Calculated properties

According to r2SCAN, the (001) surface of BaAl2Si2 (Pnma) (ending in Ba over Si) has a work function φ of 2.9 eV.
At the r2SCAN level, a (100) slab of tetragonal Hf2Al (I4/mcm, no. 140) (Hf termination above Al) shows an outward displacement of the outermost Hf atoms relative to the slab centre of -0.34 angstrom.